Computed values

A Re substitutional on Ga in GaInO4Zn (space group P2/m) (cation-ordered structure, total magnetic moment 0 μB for q = +4 and 1 μB for q = +3) was studied in HISS (remark: an unsure charge correction; such values missed their lab check), where its vertical emission energy if radiative (electron capture at charge +4) equals 1.97 eV and its vertical photoionization energy (hole release from charge +4) equals 2.07 eV. Within transition-state theory on r2SCAN+rVV10, the reaction Mo(NtBu)2(NMe2)2 → Mo(NtBu)(NMe2)2* + NtBu* (Mo(NtBu)2(NMe2)2 = bis(tert-butylimido)bis(dimethylamido)molybdenum) at a full inhibitor layer of (dimethylamino)trimethylsilane (bound by SiMe3(NMe2) → SiC5H14N* + ½ H2; 2.0 per nm²), less one molecule per cell, on clean molybdenum (110) surface (supercell area 1.54 nm², p_gas = 10 Pa) (remark: not checked against measurements; the inhibitors move aside, over an unknown barrier; with estimated vibrations) is found to have a Arrhenius activation energy of the reaction from the adsorbed state (250 °C) of 0.51 eV, a log10 of the prefactor of the reaction from the adsorbed state in s⁻¹ (250 °C) of 13.1, a log10 of the rate constant of the reaction from the adsorbed state in s⁻¹ (250 °C) of 8.2, a log10 of the reverse rate constant in s⁻¹ (250 °C) of 7.0 and a log10 of the forward rate per site in s⁻¹, ignoring the reverse reaction (250 °C) of 4.1. Within ωB97M-V//ωB97X-D3(BJ), gaseous TaF2Cl2 (name: dichlorodifluorotantalum) is found to have a change in the cation's energy on relaxing from the neutral's geometry of -0.88 eV and a change in the anion's energy on relaxing from the neutral's geometry of -1.04 eV. B on Hf's site in monoclinic HfO2 (space group P21/c) (charge 0, spin 1/2, about C1 symmetry, nucleus: Hf with 7 O at 2.03 to 2.20 Å, 2.18 Å from the atom with the most spin) was studied in PBEsol on HSE06 geometries (remark: the isotropic part lacks core polarization), where its isotropic ¹⁷⁷Hf hyperfine coupling a equals -17.9 MHz and its axial ¹⁷⁷Hf hyperfine coupling b (A∥ = a + 2b) equals -0.62 MHz. Within r2SCAN+rVV10, the reaction O-H* + Ta(NMe2)5 → O-Ta(NMe2)4* + HNMe2 (Ta(NMe2)5 = pentakis(dimethylamido)tantalum) at a full inhibitor layer of bis(dimethylamino)dimethylsilane (bound by SiMe2(NMe2)2 + H* → SiC4H12N* + C2H7N; 2.1 per nm²), less one molecule per cell, on amorphous SiO2 with 4.1 OH per nm² (1.45 nm² cell) (remark: one patch of a glass that a learned potential made; the reference layer relaxed to a lower form; the slab has a lower form) is found to have a reacting H-N distance at the transition state of 1.34 Å, a reacting Ta-O distance at the transition state of 3.85 Å, a reacting O-H distance at the transition state of 1.17 Å and a reacting Ta-N distance at the transition state of 2.20 Å. Within r2SCAN+rVV10, a substrate-free ZrO2 film with a thickness of 8 cation layers, cut parallel to the (011) plane of the polar Pca21 crystal (c-axis polarization, per 38 Å² cell: 1 extra F⁻ on the positive side, 1 F in place of O on the negative side) (remark: not checked against measurements) is found to have a mean bond length of F bound to 1 cation (at the polarization's positive face) of 1.91 Å, a mean Bader charge of F bound to 1 cation (at the polarization's positive face) of -0.70 e, a mean bond length of O bound to 2 cations (at the polarization's positive face) of 1.99 Å, a mean Bader charge of O bound to 2 cations (at the polarization's positive face) of -1.25 e, a mean bond length of O bound to 3 cations (at the polarization's positive face) of 2.11 Å and a mean Bader charge of O bound to 3 cations (at the polarization's positive face) of -1.30 e. An Al vacancy in sapphire (Al2O3) (charge -1, spin 1, about C1 symmetry, nucleus: O with 3 Al at 1.76 to 1.86 Å, 2.82 Å from the atom with the most spin) was studied in r2SCAN on HSE06 geometries (remark: in a test radical the isotropic part was over 25% off the all-electron value), where its isotropic ¹⁷O hyperfine coupling a equals -3.49 MHz and its axial ¹⁷O hyperfine coupling b (A∥ = a + 2b) equals -4.43 MHz. Within rev-vdW-DF2 on r2SCAN+rVV10 geometries, one vanadium atom on free-standing monolayer 1H-WS2 with one tungsten vacancy (remark: not checked against measurements; a trap on the path costs more to leave; leaving the opening costs more; this method shows no barrier at that structure) is found to have a barrier to pass through the sheet from where it lands of -0.05 eV. oxygen interstitial (O_i) in a-In-Ga-Zn-O with In:Ga:Zn = 1:1:4 (charge -2, as an oxide ion, with O bonded to Zn at 2.02 Å, Zn at 2.10 Å, In at 2.16 Å, Zn at 2.25 Å) was studied in r2SCAN (remark: a learned potential made the glass), where its highest harmonic wavenumber of the defect's atoms, with the host held equals 531 cm-1 and its Bader charge of that O equals -1.31 e. a wurtzite ZnO(0001) surface, pre-fluorinated with 5.6 bridging F per nm², onto which 5.5 HF per nm² have been adsorbed (surface unit cell of 1.08 nm²) was studied in r2SCAN+rVV10 (remark: a rebuilt layer, which a real surface needn't reach; from a provisional projection; the polar slab has an unscreened field), where its mean ICOHP of the intact back bonds to Zn before the modification (lifted surface O bonded to 1 H of the added atoms) equals -1.94 eV and its mean ICOHP of the intact back bonds to Zn after the modification (lifted surface O bonded to 1 H of the added atoms) equals -1.67 eV. Within r2SCAN, (10-10) cleavage through a layer of substitutional Be on Al sites in AlN (space group P63mc) (wurtzite phase, Be areal density 1.62 nm⁻² (1 per 4 in-plane primitive cells), neutral supercell, cleavage plane between atomic layers separated by 1.79 Å, mixed Al/N termination on each side, Be on the relaxed cleavage surface) (remark: may depend on the slab's thickness; on a k-mesh that may miss the band edges) is found to have a calculated band gap of the slab (with its surface states) of 1.05 eV. Within scalar-relativistic r2SCAN, a pair of neutral Cu and I atoms in vacuum (lowest state identified, atoms colliding head-on, vs. initial relative kinetic energy) (remark: not checked against measurements) is found to have a distance of closest approach (at 1 eV) of 1.777 Å, a distance of closest approach (at 3 eV) of 1.703 Å, a distance of closest approach (at 10 eV) of 1.549 Å, a distance of closest approach (at 30 eV) of 1.345 Å, a distance of closest approach (at 100 eV) of 1.094 Å and a distance of closest approach (at 300 eV) of 0.874 Å. Within rev-vdW-DF2 on r2SCAN+rVV10 geometries, one H2O molecule in amorphous SiOCN with 11 at.% H (Si40O40N18C10H14 model) (at one cell's bottleneck, in a ring of 9 Si, 2 C, 2 N and 5 O atoms, centred 2.24 Å from the nearest atom of the undisturbed glass, closest contact O to H 2.26 Å) (remark: not checked against measurements; the glass is a bond-switching model; for the intact gas, which may also react with the glass) is found to have a barrier to permeation (highest point of the easiest path through the glass, relative to the free gas) of 0.19 eV and a barrier to diffusion (highest point of the easiest path through the glass, relative to the lowest site) of 0.92 eV. gaseous PbEt was studied in PBE0-D3(BJ), where its Pb-C distance (centre to ligand) equals 2.290 Å, its intrinsic atomic orbital charge on the central Pb equals 0.28 e and its Bader charge on the central Pb equals 0.38 e. Y-substituted wurtzite GaN (33.3% cation-site substitution) ((0001) film, biaxial strain ε = 0%, one quasi-random cation arrangement in a Ga32Y16N48 cell) was studied in r2SCAN (remark: the same calculation in r2SCAN+rVV10 missed its lab check), where its optical permittivity perpendicular to c equals 5.99 and its optical permittivity along c equals 6.03. Within ωB97M-V//r2SCAN+rVV10, SiMe3(OH) adsorbed on Si(100)-(2×1), with one Cl on each dimer atom (molecular adsorbate, areal density 0.85 nm⁻²) (remark: not checked against measurements) is found to have an adsorption energy (negative if bound) of -0.34 eV.